Computed values

| Crystal | Symmetry | Method | Valley splitting energy at the top of the valence band with the HSE06 hybrid functional [meV] | HSE06 lowest direct band gap minus fundamental band gap, both including spin–orbit coupling [eV] |
|---|---|---|---|---|
| Cu2GeSTe3Zn | Cm | HSE06 with spin-orbit coupling | 0.000 | 0.21 |
| In3AlAs4 | P-43m | HSE06 with spin-orbit coupling | 0.000 | 0.00 |
| Al3InP4 | P-43m | HSE06 with spin-orbit coupling | 0.000 | 0.00 |